Simulation summary

Crystal	Symmetry	System	Functional	Remark	Result
Bi2O2Se	I4/mmm	(101) surface	r2SCAN+rVV10	-	surface energy 0.66 J/m2
Li2O4SiZn	Pc	gap: G0W0, wavelength: 589, thickness: 500	r2SCAN with independent particles and G0W0's gap, where absorption reaches 1 per μm	by direct transitions alone, 0.40 eV above the indirect gap	photon energy at which absorption reaches 1 per μm 7.68 eV
Pd3PaSe4	P42/mmc	-	r2SCAN+rVV10	-	formation energy -0.79 eV/atom
CaMgO6Si2	P-1	temperature: 1200	PET-MAD	-	difference between the largest and the smallest expansion along the cell's axes, from 300 K to 1200 K, in dynamics under a universal potential 3.6 10⁻⁶/K
AlBaPd	P63/mmc	(10-12) slab	r2SCAN meta-GGA	-	work function 2.86 eV
Sb2SiTi5	I4/mcm	(110) slab	r2SCAN meta-GGA	-	surface energy 1.64 J/m2
Rh/Co2/Re1/Zn1	-	-	DFT (PBEsol)	-	strain energy of magnet and cap 1.19 J/m²
BiBr6Sb	P312	-	DD-r2SCANH with spin-orbit coupling	-	calculated band gap 2.68 eV